First-principles data

r2SCAN run on hexagonal PbY₄N₃ (P6₃/mmc) finished: density = 7.03 g/cm³, energy above competing phases = 17 meV/atom, cohesive energy = 5.83 eV/atom, states at Fermi level = 0.16 per eV per atom
r2SCAN run on (211)-oriented full-Heusler Co₂TiGe surface finished: surface energy = 2.48 J/m²
r2SCAN run on hexagonal Hf₃GeC₂ (P6₃/mmc) finished: volume = 14.7 Å³ per atom
HSE06 run on orthorhombic CuP₄Se₄I (Cmce) finished: calculated band gap = 2.48 eV
HSE06 run on orthorhombic distrontium silicide (Pnma) finished: calculated least direct gap = 0.79 eV
HSE06 run on orthorhombic MgV₂O₅ (Cmcm) finished: volume = 12.6 Å³ per atom
diffusion Monte Carlo on cohesion (with LDA's fixed nodes, against r2SCAN) run on CsBO2 (R-3c) finished: correction by diffusion Monte Carlo to the cohesive energy = -0.04 eV per atom
HSE06 run on orthorhombic LaPS₃ (Pna2₁) finished: calculated least direct gap = 2.42 eV
r2SCAN+U run on delafossite AgFeO2 (R-3m) finished: magnetic moment = 0.00 μB per atom
r2SCAN+U run on pyroxene CaMnGe₂O₆ finished: bulk modulus = 101 GPa
diffusion Monte Carlo on cohesion (with LDA's fixed nodes, against r2SCAN) run on orthorhombic As₂TeSe₂ (Pmn2₁) finished: correction by diffusion Monte Carlo to the cohesive energy = 0.02 eV per atom
r2SCAN run on tetragonal Ba₂S₃ (I4₁md) finished: volume = 29.2 Å³ per atom